Calculated properties

[PBE+D3(BJ)] ordered Ga0.5In0.5N (11-20) surface (space group R-3m, no. 166), 6.3 Å film (remark: doubtful: it includes the strain energy of another functional's geometry): surface formation energy = 1.7 J/m²
[LDA] As2C2Te (space group P-3m1, no. 164), point defect V_C (q = 0), 35-atom cell: electronic DOS in a window of about ±0.4 eV centered on the Fermi energy = 0.227 states/eV per atom
[PW91] B20 osmium monosilicide (001) surface, 4.8 Å film: calculated E_gap = 0.0 eV [measured: bulk OsSi (cubic FeSi type, P213): band gap = 0.34 eV (300 K)]
[PW91] Pt (space group Fm-3m), (111) surface, 11.5 Å film: electronic DOS in a window of about ±0.2 eV centered on the Fermi energy = 2.062 states/eV per atom